First-principles data

1. zirconium triselenide (ZrSe3) (P2_1/m), sheet, 1-layer slab: rev-vdW-DF2 electron affinity 5.11 eV
2. Mn3Ge (I4/mmm), neutral Mn on the Ge site (Mn_Ge), Mn-rich case, periodic cell with 32 atoms: BLYP (remark: doubtful: it includes the strain energy of another functional's geometry) defect formation energy -0.01 eV
3. ScIn2N3 (Cc): r²SCAN lattice constant a 10.60 Å, lattice constant b 6.126 Å, lattice constant c 6.644 Å
4. Al7P2As5 (Imm2), neutral P-site vacancy (V_P), 28-atom cell, chemical potentials of the pure elements: PET-OMat-S+D3(BJ) (machine-learned potential) defect formation energy 3.92 eV
5. AcFBrI (R3m), sheet, 1 layer: rVV10 hole mass (harmonic mean over directions) 0.682 m_e
6. CoPdO3 (R-3): SCAN density of states within about 0.4 eV of the Fermi level 0.696 states/eV per atom
7. MgRhPdZn (F-43m), substitutional In impurity at the Mg site (In_Mg), substitution level 1/8: r2SCAN+SOC (remark: doubtful) substitution energy 0.06 eV
8. YPdAl5 (P4/mmm), substitutional Ag impurity at the Pd site (Ag_Pd), substitution level 1/4: PBEsol substitution energy 2.24 eV